DFT results

hydroxylated monoclinic HfO2(-111), with 2.3 terminal OH and 2.3 bridging OH per nm², Hf atom (in Cl2HHfO; bonded to O and 2 Cl, and to 3 O of the surface) of the adsorbed product of the step O-HfCl3* + H2O → O-HfCl2(OH)* + HCl (earlier: HfCl4 binds at O-H and loses Cl as HCl), coverage 0.76 per nm² / r²SCAN on r²SCAN+rVV10 geometries (remark: the product may have lower forms) / Bader charge on Hf in the ground state: 2.54 e / Bader atomic charge q(Hf) in the core-hole final state, hole charge counted: 2.64 e / adsorbate Bader electron gain in the core-hole state (overstates charge transfer): 0.48